Computed values

According to HSE06 with spin–orbit coupling, Na2PdC2 (P-3m1, trigonal) has a thermoelectric power of the undoped crystal parallel to the a axis at 900 K of -545 μV/K and an undoped c-axis Seebeck coefficient at 900 K of -561 μV/K.
At the HSE06 with spin–orbit coupling level, Rb2As3 (Fmmm, orthorhombic) shows a thermoelectric power of the undoped crystal parallel to the a axis at 600 K of 356 μV/K, a thermoelectric power of the undoped crystal parallel to the a axis at 900 K of 234 μV/K, an intrinsic b-axis thermopower at 600 K of 606 μV/K, an intrinsic b-axis thermopower at 900 K of 435 μV/K, an undoped c-axis Seebeck coefficient at 600 K of 3 μV/K and an undoped c-axis Seebeck coefficient at 900 K of -38 μV/K.